First-principles data

compound & symmetry & system & theory & result \\
\hline
InBN2 & Cm & +3% uniaxial strain along [010] & DFT-r2SCAN & unit-cell edge length a 12.90 Å; b-axis length 2.860 Å; c 5.296 Å; mass per unit volume 5.523 g/cc; mean distance to the closest neighbouring atom 1.656 Å; shortest bond length from N to its first coordination sphere 1.467 Å \\
orthorhombic Ga$_{2}$B$_{3}$N$_{4}$P & Imm2, #44 & cell parameters taken from Al$_{2}$B$_{3}$N$_{4}$P & DFT-r2SCAN & electron effective mass 0.42 m_e \\